formula  case  functional  remark  resistance-area product [fΩ m²]  1 − T̄ (T̄ = mean electron transmission probability) [%]  ballistic Landauer conductance per unit area [×10¹⁵ S/m²]
Σ75 (7-51)[11-2] symmetric tilt grain boundary in rock-salt TaC  -  PBEsol + Landauer transport  the same calculation in r2SCAN missed its lab check on pure metals' clean boundaries; a lower structure may exist  1.42  60.5  0.4253
L12 Al3Sc(111) / 4 atomic planes of Mo2N (fcc metal with ordered N in half of its octahedral holes)(001) / L12 Al3Sc(111) junction  listed from the bottom up, matched at 3:5:3 surface cells, strained by up to 2.6%, close-packed rows parallel, the two leads twinned  LAK + Landauer transport  the same calculation in r2SCAN missed its lab check on sharp joins of pure metals; an idealized interface  4.67  71.7  0.1533